Calculated properties

crystal, functional, "near-Fermi-level density of states (DOS, window half-width ≈ 0.4 eV) [states/eV per atom]", spin polarisation of the electronic states near the Fermi level [%]
honeycomb Co₂Li₃O₆Sb, PBE, 0.403, -98.31